When an H atom (neighbours Zn at 1.69 Å (which has 4 O), Ga at 2.18 Å (4 O); nearest O at 2.23 and 2.27 Å) at interstitial H (charge 0; as H on metal; nearest metals Zn at 1.7 Å, Ga at 2.2 Å, Zn at 2.8 Å, Ga at 2.8 Å and Ga at 3.0 Å) in InGaZnO4 in the amorphous phase is calculated with HSE06 on r2SCAN geometries (remark: a learned potential made the glass; this form is never the stable one in HSE06), the A_iso(¹H) is 870 MHz, the smallest-magnitude eigenvalue of the ¹H hyperfine matrix is 867 MHz, the intermediate-magnitude principal value of the ¹H hyperfine tensor is 871 MHz and the principal ¹H hyperfine coupling constant of greatest magnitude is 872 MHz.